DFT results

CsCl-type VRu, biaxial ε_∥ = -1%, (001) plane; LDA (remark: doubtful; without LO-TO splitting); ω_max(Γ) 102 1/cm